KPtAg (P4/mmm) / DFT (r2SCAN) / average volume per atom: 34.2 Å³ per atom
Na-Au-Bi compound Na<sub>2</sub>AuBi (P6<sub>3</sub>/mmc) / DFT (r2SCAN) / total magnetic moment per atom: 0.00 μ_B/atom
lead niobium selenide PbNbSe<sub>2</sub> (P6<sub>3</sub>/mmc) / DFT (r2SCAN) / lowest principal value of ρ<sub>e</sub>-ph at 300 K from the r2SCAN functional: 36.24 micro-ohm cm
GaRhO3 (Pna21) / hybrid DFT (HSE06) / calculated lowest direct bandgap: 3.24 eV